LDA predicts that CsTi2OTe2 [P4/mmm] has a reflectance at 58.4 nm by TDDFT of 6.4 %, a reflectance at 30.4 nm by TDDFT of 0.44 %, a depth of absorption at 58.4 nm by TDDFT of 18.1 nm and a depth of absorption at 30.4 nm by TDDFT of 19.2 nm.
LDA gives LuCoB4 (lutetium cobalt boride) [No. 65] a reflectance at 58.4 nm by TDDFT of 23.5 %, a reflectance at 30.4 nm by TDDFT of 2.69 %, a depth of absorption at 58.4 nm by TDDFT of 8.7 nm and a depth of absorption at 30.4 nm by TDDFT of 11.4 nm.
LDA gives intermetallic UMo4Ir15 [No. 166] a reflectance at 58.4 nm by TDDFT of 32.6 %, a reflectance at 30.4 nm by TDDFT of 3.05 %, a depth of absorption at 58.4 nm by TDDFT of 4.0 nm and a depth of absorption at 30.4 nm by TDDFT of 9.5 nm.